r2SCAN meta-GGA gives a neutral As vacancy (site 2 of 3) in Ca2Pd3AuAs4 (space group P-4m2) (40-atom cell) a mean density of states in a window of roughly ±0.4 eV centred on E$_F$ of 0.409 states/eV per atom.
r2SCAN meta-GGA gives the neutral Pd$_\text{Pt}$ defect in CrPdPtRh (space group Pm, monoclinic) (32-site supercell) a mean density of states in a window of roughly ±0.4 eV centred on E$_F$ of 0.821 states/eV per atom, a M$_{tot}$ per cell of 0.000 μB and a largest local spin magnetic moment μ$_{spin}$ of 2.817 μB.
HSE06 hybrid DFT predicts that a sheet of MoNCl3 (space group P-1) (2 layers) has an electron affinity χ of 5.8 eV.
r2SCAN meta-GGA predicts that Cu$_2$SSeTeZr(001) surface (space group C2/m, monoclinic) (film 7.0 angstroms in thickness) has an E$_{vac}$ − E$_{VBM}$ of 4.3 eV.
r²SCAN+rVV10 predicts that Sc2FeAg (space group P4/mmm) has a mean density of states in a window of roughly ±0.4 eV centred on E$_F$ of 0.474 states/eV per atom.
r²SCAN+D3(BJ) predicts that Br$_5$Cs$_2$FRe (space group I4mm, tetragonal) (remark: not the ground state) has a magnetic moment of 0.3 μ_B/atom.
r2SCAN meta-GGA predicts that the neutral V$_\text{As}$ defect (site 2 of 5) in As$_5$Ga$_4$In$_2$Sb (space group Pm, monoclinic) (48-site supercell) has an average nearest-neighbor outward relaxation at the defect site of -0.405 angstrom and a largest displacement magnitude among host-lattice atoms of 1.389 angstrom.
r²SCAN+rVV10 predicts that the As$_\text{Se}$ defect (6-fold site) in K$_2$PbSe$_4$Zr (space group P2/m, monoclinic) (1-in-16 replacement) (remark: doubtful: it includes the strain energy of another functional's geometry) has a substitution energy E$_{sub}$ of 1.9 eV.
HSE06 hybrid DFT gives the (101) surface of TlAlPo2 (space group I4/mcm) (10.7 Å film) an E$_{vac}$ − E$_{VBM}$ of 5.0 eV.
DFT (PBEsol) gives the (110) surface of Pt3AuZn4 (space group P4/mmm) (10.1 Å film) a vacuum work function of 4.8 eV.
HISS predicts that AuMn$_2$N(11$\bar{2}$0) surface (space group R$\bar{3}$m, rhombohedral) (film 8.6 angstroms in thickness) (remark: doubtful: this k-mesh is coarse for a metal) has a vacuum work function of 4.0 eV.
HSE06 hybrid DFT predicts that the Al$_\text{Ge}$ defect (site 9 of 13) in ordered Ge$_{0.8125}$Si$_{0.1875}$ (space group R3m, rhombohedral) (1-in-39 replacement) (remark: doubtful) has a computed largest gap near E$_F$ of 0.679 eV.
r2SCAN meta-GGA gives the Cu$_\text{Ir}$ defect in iridium oxide (IrO$_2$) (space group P4$_2$/mnm, tetragonal) (1-in-16 replacement) a unit cell dimension a of 4.484 angstrom, a c of 3.154 angstrom, a mean dopant-site bond length (CN = 6) of 2.003 angstrom and a relative change in volume per atom of -0.364 %.
DFT-LDA predicts that the (11-20) surface of Cr2InCl6 (space group P-31m) (9.3 Å film) (remark: doubtful: it includes the strain energy of another functional's geometry) has a surface energy of 0.3 J/m2.
DFT (PBEsol) predicts that Zr3Co2PdAl3 (space group P-62m) has a bulk modulus B of 153 GPa.
MVS gives the Gd$_\text{Sc}$ defect in monoclinic wolframite scandium niobate (1-in-4 replacement) a M$_{tot}$ per cell of 7 μB and a largest local spin magnetic moment μ$_{spin}$ of 6.745 μB.
BEEF-vdW gives FeGe$_3$V$_4$ (space group I4/mcm, tetragonal) a magnetic moment of 0.3 μ_B/atom.
DFT (PBEsol) gives Al$_2$GeMgO$_6$ (space group C2/c, monoclinic) a shear modulus (VRH average) of 58.66 GPa, a modulus of elasticity (Hill average) of 147.3 GPa, a ν$_{VRH}$ of 0.256, a v$_L$ (polycrystal) of 6.997 km s⁻¹ and a transverse wave speed c$_T$ in a polycrystalline solid of 4.008 km s⁻¹.
r²SCAN+rVV10 gives the Re$_\text{Ni}$ defect in trirutile nickel tantalate (1-in-4 replacement) a M$_{tot}$ per cell of 7 μB and a largest local spin magnetic moment μ$_{spin}$ of 1.671 μB.
HSE06 hybrid DFT predicts that Al$_5$NiSc$_3$(10$\bar{1}$0) surface (space group P$\bar{6}$2m, hexagonal) (film 11.6 angstroms in thickness) has a mean density of states in a window of roughly ±0.2 eV centred on E$_F$ of 0.501 states/eV per atom.
HSE06 hybrid DFT predicts that face-centered cubic palladium has a mean density of states in a window of roughly ±0.4 eV centred on E$_F$ of 1.413 states/eV per atom.
DFT (PBEsol) gives the (10-10) surface of La3Pt2In3 (space group P-62m) (13.5 Å film) a mean density of states in a window of roughly ±0.2 eV centred on E$_F$ of 0.709 states/eV per atom.
r2SCAN meta-GGA gives Ba$_3$BiCl$_3$Sb$_2$Sr$_3$ (space group Cm, monoclinic) a ΔH$_f$ of -1.8 eV atom⁻¹.
r2SCAN meta-GGA predicts that Fe$_2$Hf$_3$Si$_4$(010) surface (space group C2/m, monoclinic) (film 5.8 angstroms in thickness) (remark: doubtful: the reference from which the result counts may be unsound) has a surface energy of 2.0 J/m2.
r2SCAN meta-GGA predicts that the (110) surface of Co2Pt2Cu (space group Imm2) (8.5 Å film) has a surface energy of 1.6 J/m2.
r²SCAN+rVV10 gives In substituting for Ti in ZrTi2Te6 (space group P-31m) (1 in 6) a mean density of states in a window of roughly ±0.4 eV centred on E$_F$ of 0.389 states/eV per atom.
HSE06 hybrid DFT gives HfTiMoC2N (space group Imm2) a cell volume per atom of 11 A^3/atom.
rVV10 predicts that a neutral Mo-on-Te antisite (site 4 of 7) in TiMo3STe7 (space group Pm) (24-atom cell) has a mean density of states in a window of roughly ±0.4 eV centred on E$_F$ of 0.595 states/eV per atom.
HSE06+D3(BJ) gives the neutral V$_\text{Sn}$ defect (3-fold site) in tin sesquioxide (Sn$_2$O$_3$) (space group C2/m, monoclinic) (30-site supercell) a computed largest gap near E$_F$ of 1.367 eV and a computed electronic gap between occupied and empty levels of 0.000 eV.
HISS predicts that Ga$_2$Ta$_3$Zr(110) surface (space group Fmm2, orthorhombic) (film 4.5 angstroms in thickness) has a vacuum work function of 4.0 eV.
r2SCAN meta-GGA gives the (100) face of sodium chromate (Na$_2$CrO$_4$) (space group I$\bar{4}$2m, tetragonal) (film 13.8 angstroms in thickness) an electron affinity χ of 3.9 eV.
DFT (PBEsol) predicts that a neutral Pd-on-Y antisite in Mg3Y3PdCuAl (space group P3) (27-atom cell, from the pure elements) has a formation energy E$_f$ of 0.7 eV.